hydroxylated α-cristobalite SiO$_2$(101) (single silanols, 4.9 OH/nm²), band of the bend of OH bonded to Si (mixed with the Si-O stretch of OH bonded to Si; motion of the slab's own bonds; the lower in wavenumber of 2 such; one mode per cell) at the reacting site before the step O-SiMe3* + BCl3 → O-BCl2* + SiMe3Cl (earlier: SiMe3(NMe2) binds at O-H and loses NMe2 as HNMe2), 1.6 nm² cell | rev-vdW-DF2 (remark: such values missed their lab check in r2SCAN+rVV10) | harmonic frequency 866 cm-1